Calculated properties

Crystal	Space group	Functional	Remark	Magnetization M [μ_B/atom]
CuKMn3Se4	Cmme, #67	PBE	-	0.00
Co2FeTi	P4/mmm, #123	r2SCAN	-	1.43
Li3Mg2TaO6	Fddd	r²SCANh	-	0.00
Dy3NiPd2Sn3	P-62m, #189	PBE	4f moments left out	0.00